When the band of the Ge-H stretch of GeH bonded to three Si (one mode per cell) at the reacting site after the step PH3(g) → PH2* + H* (at the two atoms of one dimer (bare Si and bare Ge)) on clean Si(001)-2×1 (2.4 nm² cell) is calculated with r2SCAN+rVV10 (remark: the product may have lower forms), the harmonic vibrational frequency is 2082 cm⁻¹, the anharmonic frequency (Morse estimate) is 2002 cm⁻¹ and the harmonic frequency with H replaced by D is 1482 cm⁻¹.
We ran r2SCAN+rVV10 on the band of the bend of OH bonded to Si (the highest in wavenumber of 3 such; one mode per cell) at the reacting site before the step Hf-O-H* + HfCl4 → Hf-O-HfCl3* + HCl (earlier: HfCl4 binds at O-H and loses Cl as HCl, then H2O replaces the grafted group's Cl with OH, releasing HCl (three times)) on α-cristobalite SiO$_{2}$(101) surface with 4.9 single silanol groups per nm² (simulation cell of 1.6 nm²) (remark: such values missed their lab check in r2SCAN+rVV10) and found that its harmonic vibrational frequency is 1088 cm⁻¹ and its harmonic frequency with H replaced by D is 808 cm⁻¹.